First-principles data

Formula  Space group  System  Method  Remark  Result
alpha-TeO2  P41212  Si on Te's site  G0W0 from r2SCAN + r2SCAN relaxation energies  the host's gap may be too narrow; the carriers probably lie mostly on the host's atoms; not converged with the cell's size; not checked against measurements  transition level above valence band (0/-2) 3.39 eV
AlSb  F-43m  F on Sb's site  r2SCAN+rVV10 with HSE06 band edges  spin-orbit coupling matters here, and is left out  transition level above valence band (+2/0) 0.35 eV; transition level below conduction band (+2/0) 1.40 eV; transition level above valence band (0/-2) 1.14 eV; transition level below conduction band (0/-2) 0.62 eV
a-In-Ga-Zn-O (In:Ga:Zn = 1:3:2) containing an O_i defect  -  peroxide-type site, coordination in charge state 0: O_a (Ga 1.87 Å, Zn 2.05 Å), O_b (Zn 2.07 Å, In 2.14 Å)  HSE06 (relaxed in HSE06)  a learned potential made the glass; not checked against measurements, and a related check on crystals missed; one site in one model  transition level above valence band (0/-2) 1.77 eV
alpha-Si$_3$N$_4$  -  zinc interstitial ($\mathrm{Zn_{i}}$)  r2SCAN with HSE06 band edges  a lower state may be missing; the guest may have taken a host atom's site; an unsure finite-size correction; the carriers may be the host's own; a charge may not be stable; the host's gap may be too narrow  transition level above valence band (-3/-4) 5.80 eV; transition level below conduction band (-3/-4) 0.33 eV